Crystal & Case & Method & Remark & Pair potential V(r) at r = 0.8 Å [eV] & Pair potential V(r) at r = 0.9 Å [eV] & Pair potential V(r) at r = 1 Å [eV] & Pair potential V(r) at r = 1.1 Å [eV] & Pair potential V(r) at r = 1.2 Å [eV] & Pair potential V(r) at r = 1.3 Å [eV] \\
\hline
isolated neutral Y–Hg atom pair & lowest potential curve found, separated-atom asymptote set to zero & scalar-relativistic PBE0 & not checked against measurements & 695.5 & 425.0 & 265.8 & 170.5 & 111.8 & 74.49 \\